formula & symmetry & case & functional & local magnetic moment on Cd [μ_B] & closest Cd-Ti contact [angstrom] \\
\hline
titanium (Ti) & P6$_3$/mmc, #194 & Cd$_{Ti}$ & r²SCAN & 0 & 2.91 \\